DFT results

According to r²SCAN with HSE06's shift, amorphous Hf88Ta12 oxide (remark: a learned potential made the glass) has a theoretical band gap energy by the Tauc method of 5.01 eV and a RI at 633 nm of 2.108. At the r²SCAN with HSE06's shift level, a-Te0.58As0.34Sb0.08 (remark: a learned potential made the glass; this method failed a lab check: Tauc gap, between like materials) shows a theoretical band gap energy by the Tauc method of 0.568 eV. According to r²SCAN with HSE06's shift, amorphous Si61Al33Y6 oxynitride with 28% N (remark: a learned potential made the glass) has a theoretical band gap energy by the Tauc method of 5.19 eV and a RI at 633 nm of 1.724. At the r²SCAN with HSE06's shift level, a-Al0.55Hf0.35Si0.1O1.72 (remark: a learned potential made the glass) shows a theoretical band gap energy by the Tauc method of 5.94 eV and a RI at 633 nm of 1.841. According to r²SCAN with HSE06's shift, a-Ge0.38Se0.33Te0.29 (remark: a learned potential made the glass; this method failed a lab check: Tauc gap, between like materials) has a theoretical band gap energy by the Tauc method of 0.784 eV. At the r²SCAN with HSE06's shift level, amorphous La62Hf38 oxynitride with 10% N (remark: a learned potential made the glass) shows a theoretical band gap energy by the Tauc method of 3.96 eV and a RI at 633 nm of 2.138. At the r²SCAN with HSE06's shift level, amorphous Si73Al27 oxide (remark: a learned potential made the glass) shows a theoretical band gap energy by the Tauc method of 6.71 eV and a RI at 633 nm of 1.508. At the r²SCAN with HSE06's shift level, a-Se0.37Si0.34Te0.29 (remark: a learned potential made the glass; this method failed a lab check: Tauc gap, between like materials) shows a theoretical band gap energy by the Tauc method of 1.65 eV. At the r²SCAN with HSE06's shift level, amorphous Ga15Si13Te72 (remark: a learned potential made the glass; this method failed a lab check: Tauc gap, between like materials) shows a theoretical band gap energy by the Tauc method of 0.856 eV. According to r²SCAN with HSE06's shift, amorphous Zr59Ba28Ge13 oxide (remark: a learned potential made the glass) has a theoretical band gap energy by the Tauc method of 5.21 eV and a RI at 633 nm of 1.987. According to r²SCAN with HSE06's shift, a-HfSiOx (Hf:Si = 87:13) (remark: a learned potential made the glass) has a theoretical band gap energy by the Tauc method of 5.59 eV and a RI at 633 nm of 2.036. At the r²SCAN with HSE06's shift level, amorphous silicon zirconium aluminum oxynitride (Si0.56Zr0.24Al0.2O0.76N0.76) (remark: a learned potential made the glass) shows a theoretical band gap energy by the Tauc method of 3.72 eV and a RI at 633 nm of 2.027. At the r²SCAN with HSE06's shift level, a-Hf0.32La0.3Zr0.28Nb0.1O1.9 (remark: a learned potential made the glass) shows a theoretical band gap energy by the Tauc method of 4.84 eV and a RI at 633 nm of 2.102. According to r²SCAN with HSE06's shift, amorphous Si57Al24Zr10B9 oxynitride with 16% N (remark: a learned potential made the glass) has a theoretical band gap energy by the Tauc method of 4.26 eV and a RI at 633 nm of 1.672. At the r²SCAN with HSE06's shift level, amorphous Ge21Se66Te13 (remark: a learned potential made the glass; this method failed a lab check: Tauc gap, between like materials) shows a theoretical band gap energy by the Tauc method of 1.49 eV. According to r²SCAN with HSE06's shift, amorphous aluminum yttrium hafnium oxynitride (Al0.57Y0.33Hf0.1O0.759N0.527) (remark: a learned potential made the glass) has a theoretical band gap energy by the Tauc method of 4.08 eV and a RI at 633 nm of 2.057.